With r2SCAN+rVV10, we obtain for the reaction Hf(NMe2)4 → Hf(NMe2)3* + NMe2* (Hf(NMe2)4 = tetrakis(dimethylamido)hafnium) at a full inhibitor layer of butylphosphonic acid (bound by BuPO3H2 + OH* → PC4H10O3* + H2O; 5.6 per nm²) on native copper oxide modeled as Cu2O(100) with 5.6 bridging OH nm⁻² (1.43 nm² supercell) (remark: not checked against measurements; a surface atom is drawn up, over an unknown barrier; an inhibitor lifts off the surface, over an unknown barrier; from a constrained structure, not a true saddle; includes a rearrangement of the surface; its electronic state is in doubt) a transition-state energy (relative to the separated reactants) of 6.03 eV and an activation barrier (from the adsorbed state) of 6.59 eV.

With r2SCAN+rVV10, we obtain for the reaction Si-O + HBr → Si-Br + H-O of one molecule with one Si-O bond in low-k organosilicate glass (SiCOH) with a 1:1 CH3:Si ratio (Si22C22O33H66 supercell) (one representative site, d(Si–O) = 1.63 Å, ∠Si–O–Si = 130°, attacked Si bound to 3 O + 1 C, leaving O to 2 Si) (remark: barely checked against measurements; the glass is a bond-switching model; probably about 0.2 eV too low, to judge by coupled cluster on molecules) a transition-state energy (relative to the free gas and the empty glass) of 1.16 eV and an activation barrier (from the molecule's lowest state beside the bond) of 1.47 eV.

Calculations on the reaction O-[C3H9Si]* + Hf(NMe2)4 → O-Hf(NMe2)3* + [C3H9Si]NMe2 (Hf(NMe2)4 = tetrakis(dimethylamido)hafnium) at a full inhibitor layer of (dimethylamino)trimethylsilane (bound by SiMe3(NMe2) + H* → SiC3H9* + C2H7N; 3.9 per nm²), less one molecule per cell, on amorphous Ta2O5 with 4.7 OH/nm² (1.27 nm² supercell) with rev-vdW-DF2//r2SCAN+rVV10 (remark: not checked against measurements; from a constrained structure, not a true saddle; one patch of a glass that a learned potential made; the slab has a lower form) yield a transition-state energy (relative to the separated reactants) of 1.46 eV and an activation barrier (from the adsorbed state) of 2.02 eV.

Calculations on the reaction O-H* + Si2H6 → O-SiH2(SiH3)* + H2 on methylated a-SiO2 slab modeling SiOCH, bearing 2.8 Si-CH3 groups and 1.4 OH groups per nm² (1.45 nm² supercell) with ωB97M-V//r2SCAN+rVV10 with a CCSD(T) cluster correction (remark: r2SCAN+rVV10 missed its lab check on barriers; one patch of a glass that a learned potential made; the slab may have a lower form) yield a transition-state energy (relative to the separated reactants) of 1.34 eV.

Calculations on the reaction MoOCl4 → MoOCl3* + Cl* on bare amorphous Al2O3 (1.11 nm² cell) with HSE06-D3(BJ)//r2SCAN+rVV10 (remark: r2SCAN+rVV10 missed its lab check on barriers; one patch of a glass that a learned potential made) yield a transition-state energy (relative to the separated reactants) of -1.30 eV.

Calculations on the reaction N-H* + RuCp2 → N-Ru(C5H5)* + CpH (RuCp2 = bis(cyclopentadienyl)ruthenium) at a full inhibitor layer of acetic acid (bound by AcOH + NH2* → C2H3O2* + NH3; 4.3 per nm²) on amorphous Si3N4 with surface densities of 4.3 NH2 and 4.3 NH per nm² (1.16 nm² supercell) with HSE06-D3(BJ)//r2SCAN+rVV10 (remark: not checked against measurements; its edge-sharing tetrahedra may be unusually reactive; one patch of a glass that a learned potential made; the slab has a lower form) yield a transition-state energy (relative to the separated reactants) of 2.82 eV, an activation barrier (from the adsorbed state) of 3.63 eV, a shift of the transition-state energy by the inhibitor (inhibited less uninhibited surface, each at its best site) of 0.96 eV, a reaction energy (from the separated reactants to the adsorbed products) of 1.82 eV and a reaction energy (from the separated reactants to the separated products) of 3.04 eV.

Calculations on the reaction RuO4 → RuO3* + O* at a full inhibitor layer of benzotriazole (bound by benzotriazole → C6H4N3* + ½ H2; 5.0 per nm²), less one molecule per cell, on clean TiN(100) (1.78 nm² supercell) with r2SCAN+rVV10 (remark: not checked against measurements; the top may be a constrained point on the way into the layer) yield a transition-state energy (relative to the separated reactants) of 0.15 eV and a shift of the transition-state energy by the inhibitor (inhibited less uninhibited surface, each at its best site) of 7.13 eV.

With optB88-vdW//r2SCAN+rVV10, we obtain for the reaction Hf(NMe2)4 → HfC8H24N4(H)* (in which the surface's O-H bond parts, with what it took from the surface in brackets; Hf(NMe2)4 = tetrakis(dimethylamido)hafnium) on amorphous HfO2 with 6.7 OH per nm² (1.19 nm² cell) (remark: r2SCAN+rVV10 missed its lab check on barriers; from a constrained structure, not a true saddle; one patch of a glass that a learned potential made) a transition-state energy (relative to the separated reactants) of -2.28 eV.

Calculations on the reaction MoCl5 → MoCl5* (between the inhibitors) at a full inhibitor layer of C6H6 (bound by C6H6 → C6H5* + ½ H2; 2.7 per nm²) on clean W(110) (1.48 nm² supercell) with rev-vdW-DF2//r2SCAN+rVV10 (remark: not checked against measurements; the inhibitors move aside, over an unknown barrier; the top may be a constrained point on the way into the layer) yield a transition-state energy (relative to the separated reactants) of -0.14 eV.

With optB88-vdW//r2SCAN+rVV10, we obtain for the reaction Hf(OtBu)4 → Hf(OtBu)3* + OtBu* (Hf(OtBu)4 = tetrakis(tert-butoxo)hafnium) at a full inhibitor layer of 3-hexyne (bound by hexyne → C6H9* + ½ H2; 3.2 per nm²) on bare Ru(0001) (1.57 nm² cell) (remark: not checked against measurements; from a constrained structure, not a true saddle; the inhibitors move aside, over an unknown barrier) a transition-state energy (relative to the separated reactants) of 4.22 eV, an activation barrier (from the adsorbed state) of 5.53 eV and a shift of the transition-state energy by the inhibitor (inhibited less uninhibited surface, each at its best site) of 6.15 eV.

Calculations on the reaction Si-O + HBr → Si-Br + H-O of one molecule with one Si-O bond in amorphous porous organosilicate (SiCOH) with a 2:3 molar ratio of methyl groups to silicon (Si27C18O45H54 structural model) (a single 1.64 Å bond, picked for its low TS energy, between the attacked Si (bound to 3 O, 1 C) and the leaving O (bound to 2 Si, bond angle 128°)) with PBE0-D3(BJ) on r2SCAN+rVV10 geometries (remark: barely checked against measurements; the glass is a bond-switching model; probably about 0.2 eV too low, to judge by coupled cluster on molecules) yield a transition-state energy (relative to the free gas and the empty glass) of 0.77 eV and an activation barrier (from the molecule's lowest state beside the bond) of 1.13 eV.

With rev-vdW-DF2 on r2SCAN+rVV10 geometries, we obtain for the reaction Si-O + HF → Si-F + H-O of one molecule with one Si-O bond in organosilicate glass (SiCOH) with CH2 as a quarter of its bridges (modelled as Si32C16O48H32) (at one 1.63 Å bond picked for a low transition state, with the attacked Si bonded to 3 O and 1 C, and the leaving O to 2 Si at an angle of 138° to the bond) (remark: barely checked against measurements; the glass is a bond-switching model; probably about 0.2 eV too low, to judge by coupled cluster on molecules; the highest of 2 saddles) a transition-state energy (relative to the free gas and the empty glass) of 0.41 eV and an activation barrier (from the molecule's lowest state beside the bond) of 0.88 eV.

Calculations on the reaction Si-O + H2O → Si-OH + H-O of one molecule with one Si-O bond in amorphous SiOCN with 11% H (modelled as Si40O40N18C10H14) (at one 1.67 Å bond picked for a low product, with the attacked Si bonded to 3 O and 1 C, and the leaving O to 2 Si at an angle of 172° to the bond) with r2SCAN on r2SCAN+rVV10 geometries (remark: barely checked against measurements; the glass is a bond-switching model; probably about 0.2 eV too low, to judge by coupled cluster on molecules) yield a transition-state energy (relative to the free gas and the empty glass) of 1.21 eV and an activation barrier (from the molecule's lowest state beside the bond) of 1.64 eV.

Calculations on the reaction Ru(chd)(CO)3 → C9H7O3Ru* + H* (by C-H scission; Ru(chd)(CO)3 = tricarbonyl(1,3-cyclohexadiene)ruthenium) on clean C54-TiSi2(001) (1.57 nm² supercell) with rev-vdW-DF2//r2SCAN+rVV10 (remark: r2SCAN+rVV10 missed its lab check on barriers; the slab has a lower form) yield a transition-state energy (relative to the separated reactants) of -2.09 eV.

With r2SCAN+rVV10, we obtain for the reaction PH3(g) → PH2* + H* (dissociative adsorption) at the two atoms of one dimer (bare Si and bare Si) on clean 2×1-reconstructed Si(001) surface with one Sn impurity just beneath the reaction site (2.36 nm² surface cell) (remark: this method missed its lab check on barriers) a transition-state energy (relative to the separated reactants) of -0.56 eV and a reverse barrier of 1.79 eV.

Calculations on the reaction Si2Cl6 → Si2Cl5* + Cl* at a full inhibitor layer of butanethiol (bound by BuSH → C4H9S* + ½ H2; 6.1 per nm²) on clean Cu(111) (1.48 nm² supercell) with r2SCAN+rVV10 (remark: not checked against measurements; a surface atom is drawn up, over an unknown barrier; from a constrained structure, not a true saddle; its electronic state is in doubt) yield a transition-state energy (relative to the separated reactants) of 4.99 eV, an activation barrier (from the adsorbed state) of 5.31 eV and a shift of the transition-state energy by the inhibitor (inhibited less uninhibited surface, each at its best site) of 5.00 eV.

Calculations on the reaction Si-F + NH3 → Si-NH2 + HF of one molecule with one Si-F bond in FSG (SiOF) with 7 at.% F (modeled as Si36F8O68) (one 1.58 Å bond sampled as typical, leaving F initially bonded to 1 Si, attacked Si lying 1.58 Å from its F neighbour and 1.61, 1.61 and 1.61 Å from its three O neighbours) with PBE0-D3(BJ) on r2SCAN+rVV10 geometries (remark: barely checked against measurements; the glass is a bond-switching model; probably about 0.2 eV too low, to judge by coupled cluster on molecules) yield a transition-state energy (relative to the free gas and the empty glass) of 0.84 eV and an activation barrier (from the molecule's lowest state beside the bond) of 1.35 eV.

With r2SCAN+rVV10, we obtain for the reaction [O]* + Mo(CO)6 → [O]Mo(CO)5* + CO at a full inhibitor layer of CF3COOH (bound by CF3COOH → C2OF3* + O* + ½ H2; 3.9 per nm²) on clean Mo(110) (1.54 nm² supercell) (remark: not checked against measurements) a transition-state energy (relative to the separated reactants) of 1.60 eV, an activation barrier (from the adsorbed state) of 2.25 eV, a reaction energy (from the separated reactants to the adsorbed products) of 0.65 eV and a reaction energy (from the separated reactants to the separated products) of 0.75 eV.